one Cu dopant at a first-layer Mo lattice site of the Mo(110) slab / rev-vdW-DF2 / height of the copper atom over the uppermost atoms of the pristine surface -0.02 Å / off-center displacement of Cu 0.02 Å / distance from the copper atom to its nearest molybdenum neighbor 2.67 Å / Cu Bader charge -0.39 e / maximum atomic displacement d_max in the host 0.08 Å
the gas-phase dissociative ionization e⁻ + SiMe3(NMe2) → SiMe2(NMe2) + CH3⁺ + 2 e⁻ / CCSD(T)//ωB97X-D3(BJ) (remark: not checked against measurements) / 0 K thermochemical threshold energy 13.66 eV
reaction Ni(iPr-amd)2* → Ni(iPr-amd)* + iPr-amd* on Ni/Si-terminated NiSi(111), iPr-amd: N,N'-diisopropylacetamidinate / harmonic transition-state theory on r²SCAN+rVV10//rev-vdW-DF2 (remark: the same calculation in rev-vdW-DF2 missed its lab check on barriers; the barrier may be far too high, as the path may not begin at the reactant's lowest pose) / log10 of the forward rate constant in s⁻¹ at 200 °C 1.9 / log10 of the forward rate constant in s⁻¹ at 300 °C 3.7 / log10 of the forward rate constant in s⁻¹ at 400 °C 4.9 / lg(k_rev/s⁻¹) at 300 °C, site-normalised, unit coverages -21.4 / log10 of the probability of reaction per surface impingement from the gas at 300 °C 0.0
V_O near the Si₄O₅N₂/Si(001) interface, 4.7 Å into the amorphous Si4O5N2 from interface 1, total charge +1, reaction: among the atoms of Si-H-Si, a step that breaks Si-H and forms N-H / HSE06 + transition-state theory with a kT/h prefactor (remark: one path at one site in one model; a more direct path may be much lower; the products have a lower arrangement; not checked against measurements) / log10(k_reverse [s⁻¹]) at 125 °C, incl. ZPE 0.8 / log10(k_reverse [s⁻¹]) at 400 °C, incl. ZPE 6.0
gaseous ZrCl4(SMe2), name: tetrachloro(dimethyl sulfide)zirconium / ωB97X-D3(BJ) / Zr–Cl distance (center to ligand) 2.338 Å / r(Zr-S) 2.751 Å / smallest chlorine–zirconium–chlorine angle 99 deg / ∠(Cl–Zr–Cl)_max 121 deg / minimum bond angle θ(Cl–Zr–S) 79 deg / largest angle subtended at Zr by Cl and S 176 deg
amorphous HfO₂ film surface with an areal OH density of 6.7/nm², reaction O-H* + Hf(NMe2)4 → O-Hf(NMe2)3* + HNMe2 (Hf(NMe2)4 = tetrakis(dimethylamido)hafnium) at a full inhibitor layer of (dimethylamino)trimethylsilane (bound by SiMe3(NMe2) + H* → SiC3H9* + C2H7N; 2.5 per nm²), less one molecule per cell,, 10 Pa gas pressure, 1.19 nm² cell / transition-state theory on r²SCAN+rVV10 (remark: not checked against measurements; from a constrained structure, not a true saddle; one patch of a glass that a learned potential made; with estimated vibrations) / log10(ν / s⁻¹) of the reaction out of the adsorbed state at 250 °C 9.9 / log10 of the first-order rate constant for reaction of the adsorbed species, in s⁻¹, at 250 °C 11.6 / decadic logarithm of the reverse reaction rate constant, k in s⁻¹, at 250 °C 12.9 / log10 of the fraction of impinging molecules that react at 250 °C 0.0
tricarbonyl(2,3-dimethylbutadiene)ruthenium adsorbed on amorphous Al2O3 with 7.2 OH per nm², coverage 0.90 per nm², intact / ωB97M-V//r²SCAN+rVV10 (remark: not checked against measurements; one small patch, and a learned potential made the glass; the surface is metastable, as it has a lower form) / energy of adsorption, negative when adsorption is favorable -1.01 eV
H-containing amorphous SiOCN (11 at.% H, simulated as Si₄₀O₄₀N₁₈C₁₀H₁₄), one Ne atom, min.-energy site, 1 cell, d(center–nearest atom) = 2.88 Å in pristine glass, min. contact d(Ne···H) = 2.87 Å / r²SCAN on r²SCAN+rVV10 geometries (remark: not checked against measurements; the glass is a bond-switching model) / energy of solution from the gas phase (negative if energetically favourable) -0.05 eV
aqueous complexation reaction [Hf(OH)₆]²⁻ + C₂H₂O₄ = [Hf(C₂O₄)(OH)₄]²⁻ + 2 H₂O, ligand, in any protonation state: oxalate / DLPNO-CCSD(T)/CBS//B3LYP-D4 plus ωB97M-V/SMD solvation with no outer waters (remark: not checked against measurements, and ωB97M-V/SMD's mean absolute error on binding constants is 8.1 log units) / log10 equilibrium constant (25 °C) 26.8
the reaction Mo(N(CH3)2)2* + H* → Mo(N(CH3)2)* + HN(CH3)2* on Si-terminated tetragonal MoSi2(112) / rev-vdW-DF2 (remark: this method missed its lab check) / activation energy relative to the separately adsorbed reactants 1.70 eV
clean TiN(100), reaction MoCl5 → MoCl4* + Cl* at a full inhibitor layer of hexafluoroacetylacetone (enol) (bound by Hhfac → C5HO2F6* + ½ H2; 2.8 per nm²), surface cell area 1.78 nm² / rev-vdW-DF2//r²SCAN+rVV10 (remark: not checked against measurements; a product has no bond to the surface, and might desorb; other bonds change too) / energy of the adsorbed products relative to the separated reactants -0.70 eV
gaseous MoBr, name: molybdenum monobromide / ωB97M-V//ωB97X-D3(BJ) / Mo 4d character of the orbital vacated on vertical ionization 48 % / Mo 5s character of the orbital vacated on vertical ionization 43 % / Br 4p character of the orbital vacated on vertical ionization 6 % / r.m.s. radius of the orbital that loses an electron on vertical ionisation 1.6 Å
monoclinic HfO2(010) between TiN(001) electrodes, O atom (bonded to 1 Ti at 1.79 Å and 1 Hf at 1.99 Å with an angle of 148°; bonded to the added Ti; 4.2 Å into the monoclinic HfO2(010) from the electrode's outer plane) at Ti on Hf's site (3.3 Å into the monoclinic HfO2(010) from the electrode's outer plane) in a stack / PBEsol ΔSCF on r²SCAN geometries (remark: atoms' shifts narrowly missed their lab check; one small model of the interface; the stack has a lower, rebuilt form; includes a wider rearrangement of the stack; the shift's zero is unsure by a few tenths of an eV) / ΔBE(O 1s) vs. the defect-free m-HfO₂(010) mean at 3–5.5 Å from the metal -0.37 eV / O 1s binding-energy shift excluding final-state screening, referenced to the average 3 to 5.5 Å from the metal in monoclinic HfO₂(010) without the defect 0.21 eV / O 1s final-state shift relative to the mean line of defect-free monoclinic HfO₂(010) between 3 and 5.5 Å from the metal -0.58 eV
the aqueous conversion of [Ta(C7H3NO4)(OH)3(H2O)] (pentagonal bipyramidal, singlet, ligand bound by 2 carboxyl O and 1 ring N) to [TaO(C7H3NO4)(OH)(H2O)] (octahedral, singlet, ligand bound by 2 carboxyl O and 1 ring N), balanced by liquid water; ligand, in any protonation state: dipicolinate / LC-ωPBE-D3(BJ)/SMD//B3LYP-D4 with no outer waters (remark: not checked against measurements) / ΔG°(25 °C) 22.5 kJ/mol
gas-phase reaction BiH2(NEt2) → BiH + HNEt2 / CCSD(T)//PBE0-D3(BJ) (remark: not checked against measurements; the products need a change of spin) / ΔH‡_298K for a single step 125.0 kJ/mol
bare Ru(0001) surface, reaction WF4* → WF3* + F* (further dissociation; following WF6 → WF5* + F* and then WF5* → WF4* + F*; the grafted W is bonded to three Ru of the surface), 1.01 nm² supercell / rev-vdW-DF2//r²SCAN+rVV10 (remark: not checked against measurements) / ΔrE 0.91 eV / reaction energy to the product at the most stable site found 0.70 eV
amorphous ternary oxide containing gallium and zinc in a mole ratio of 5 to 1, Ga atom (neighbours O at 1.79, 1.83, 1.89 and 1.89 Å; nearest metal Ga at 3.00 Å; 4.53 Å from the defect) at an O vacancy holding one H (charge 0; as H on metal; the missing O was bonded to 2 Ga and 1 Zn; nearest metals Ga at 1.8 Å, Ga at 2.0 Å, Zn at 2.4 Å, Ga at 3.1 Å and Ga at 3.1 Å) / r2SCAN meta-GGA (remark: a learned potential made the glass; this form is never the stable one in HSE06) / local s spin magnetization inside the PAW sphere 0.003 electrons / p-electron spin moment of the atom within its PAW sphere 0.004 electrons / d-projected spin population within the atomic PAW sphere 0.001 electrons
dissociation of SnI₂ into SnI and I in the gas phase / B2GP-PLYP-D3(BJ)//ωB97X-D3(BJ) (remark: not checked against measurements) / bond dissociation energy D_0 2.70 eV
ordered Hf₀.₅Zr₀.₅O₂ [P1̄], tungsten interstitial defect (Wᵢ), ordered alloy, chemical potentials referenced to the elemental phases / r²SCAN with HSE06 band edges (remark: a lower state may be missing; not checked against measurements) / midgap formation energy 4.05 eV / preferred defect charge q with the electron chemical potential at mid-gap 3 e
fcc Cu(111) with one substitutional Sn atom per cell in its top layer, surface unit cell of area 89 Å² / r2SCAN meta-GGA (remark: not checked against measurements) / share of surface-reflected electrons that conserve k∥ 0.54 / R_inter (fraction of electrons reflected into another band) 0.00
gaseous RhCp(CO), name: carbonyl(cyclopentadienyl)rhodium / CCSD(T)//ωB97X-D3(BJ) (remark: not checked against measurements) / VDE (anion) 1.97 eV
amorphous In-Ga-Zn oxide (In:Ga:Zn = 1:3:6), O atom (bonded to 1 In, 1 Ga and 1 Zn; 3.67 Å from the defect) at an O vacancy (charge 0; the missing O was bonded to 1 In, 1 Ga and 1 Zn; nearest metals Ga at 1.7 Å, In at 1.8 Å, Zn at 2.5 Å, Zn at 3.3 Å and Zn at 3.5 Å) / HSE06 on r²SCAN geometries (remark: such values missed their lab check; a learned potential made the glass) / ¹⁷O QCC (C_Q) 5.25 MHz
the aqueous cleavage of the Ge-Si bond of Ge(SiH3)F2-SiH3 (a cluster model of SiGe) by F⁻, 3 further explicit waters, etchant at 1 mol/L, associative path / ωB97M-V/SMD//B3LYP-D4 (remark: this method missed its lab check; B3LYP-D4 and ωB97M-V disagree, so the saddle may be misplaced; ωB97M-V's barriers for Ge and SiGe are far above those from measured etch rates) / Gibbs energy of activation at 25 °C taken as the largest increase from the reactants or any preceding minimum 131.4 kJ/mol / log10 of the Eyring rate constant per bond (s⁻¹) at 25 °C and 1 M etchant -10.2 / decimal logarithm of the second-order Eyring rate coefficient per bond in dm³ mol⁻¹ s⁻¹ at 25 °C and infinite dilution -10.2
c-Si, germanium–cobalt complex (Ge(Si)–Coᵢ), charge +1, spin 1, about C2v symmetry, nucleus: Si with 4 Si at 2.35 to 2.39 Å and 1 Co at 2.42 Å, 2.42 Å from the atom with the most spin, mean of 2 alike / HSE06 hybrid DFT / net unpaired spin inside the atomic Voronoi polyhedron 0.033 electrons / integrated s spin density inside the atomic PAW sphere 0.002 electrons / atomic p spin population ρp (PAW sphere) 0.019 electrons / d-orbital spin population in the atom's PAW sphere -0.003 electrons
cubic GaAs, iodine atom occupying an arsenic lattice site (I(As)), charge state +2, free-carrier scattering neglected / r²SCAN + T-matrix and Boltzmann transport (remark: this method missed its lab check on dopants that give free carriers; the defect's scattering is probably a little low) / defect concentration giving ΔκL/κL,0 = −10% at 300 K 8.7e+18 cm⁻³ / defect concentration giving ΔκL/κL,0 = −50% at 300 K 1.3e+20 cm⁻³
α-cristobalite SiO2(101) with 4.9 single silanols per nm², band of the rock of SiH2 bonded to I and O (mixed with the twist of SiH2 bonded to I and O; skeletal bend at SiH2 bonded to I and O; one mode per cell) at the reacting site before the step O-SiH2I* + H2O → O-SiH2(OH)* + HI (earlier: SiH2I2 binds at O-H and loses I as HI), 1.6 nm² cell / r²SCAN+rVV10 (remark: not checked against measurements) / IR intensity per cell with the field normal to the surface 2.7 km/mol
amorphous oxide with a metal composition of In:Ga:Zn = 4:1:1, In atom (neighbours O at 2.11, 2.15, 2.17, 2.21 and 2.27 Å; nearest metal Ga at 3.29 Å; 2.17 Å from the defect) at an O vacancy (charge +2; the missing O was bonded to 3 In and 1 Ga; nearest metals In at 2.2 Å, Ga at 2.2 Å, In at 2.4 Å, In at 2.7 Å and Zn at 3.0 Å) / LAK on r²SCAN geometries (remark: such values missed their lab check, which had only other elements; a learned potential made the glass; includes a lasting rearrangement of the glass) / ¹¹⁵In NMR quadrupolar coupling parameter C_Q -127 MHz / η (EFG) 0.33
one Sb atom on free-standing monolayer 1T-PtS2 with two S vacancies, one in each face and as close as they can be, where it lands / r²SCAN+rVV10 (remark: this method missed its lab check) / atom-to-midplane distance of the sheet 1.74 Å
clean CoSi₂(111) with the surface stacking sequence Si/Co/Si, C atom (bonded to O and Co; C-O 1.14 Å, C-Co 1.80 Å; one of 2 alike) of intact adsorbed Co(CO)3(NO), coverage 0.91 × 10¹⁴ cm⁻² / PBEsol ΔSCF on r²SCAN+rVV10 geometries (remark: its lab check passed, but had no case like this; at best metastable, as a reacted form is lower) / carbon 1s electron binding energy below the Fermi level after calibration against a single experimental peak 286.31 eV
gas-phase oxidative addition Rh(C2H4)Cp + SiH2Cl2 → Rh(SiH2Cl)(C2H4)CpCl / ωB97M-V//ωB97X-D3(BJ) (remark: this method missed its lab check on transition metals' reaction enthalpies) / heat of reaction ΔH at 298 K -125.7 kJ/mol / Gibbs free energy of the products relative to the reactants at 100 °C and 1 bar -58.6 kJ/mol / Gibbs free energy of the products relative to the reactants at 200 °C and 1 bar -40.2 kJ/mol / Gibbs free energy of the products relative to the reactants at 300 °C and 1 bar -21.9 kJ/mol / Gibbs free energy of the products relative to the reactants at 400 °C and 1 bar -3.7 kJ/mol
a parallel bilayer of WSe2 in AbA BcB stacking, under a vertical pressure of 1 GPa, sites lettered from the bottom, anions in capitals / HSE06 on r²SCAN+rVV10 geometries (remark: not checked against measurements) / energy spacing between the highest and second-highest valence bands at K 68 meV / atom-averaged electrostatic potential of the upper layer minus that of the lower layer -57.3 mV
AlN [P6₃mc], B4 structure, biaxial tension with εxx = εyy and σzz = 0, z ⊥ (0001) / RPBE / average in-plane true stress at 10% biaxial strain 11.8 GPa